Calculated properties

monoclinic AgBiO2 (space group C2/c); r2SCAN meta-GGA; formation energy from the elements: -0.79 eV per atom